GaAl2P2As [Imm2], neutral As-on-P antisite, 30-atom cell, from the pure elements; MACE-MPA-0 (machine-learned potential); E_f 0.27 eV
W₂Zr [#227], neutral vacancy on the Zr sublattice, 24-atom host supercell; PBEsol; density of states within about 0.4 eV of the Fermi energy 0.760 states/eV per atom
body-centered cubic tungsten(110) surface, t_film = 11.2 Å; PBE; electron work function 4.79 eV; vs expt.: work function 5.25 eV ((110) face, clean surface)
L12 FeNi₃(111) surface, t_film = 4.0 Å; PBE; electron work function 4.70 eV
YN, (001) film, about 7 Å thick, with In for the outermost Y; HSE03 (remark: doubtful: this k-mesh is coarse for a metal); electron work function 5.12 eV
zinc-blende InP [F-43m], (110) surface, 6.3 Å film; MACE-MPA-0+D3(BJ) (machine-learned potential); surface formation energy 0.78 J/m2; vs expt.: surface energy 0.86 J/m² ((110) face, fracture surface energy)
B20 RhSn(001) surface, t_film = 7.7 Å; PBEsol; surface formation energy 1.21 J/m2
PtSiZr [#62], neutral Pt-on-Zr antisite defect, 24-atom host supercell; RPBE; calculated E_gap (HOMO-LUMO) 0.000 eV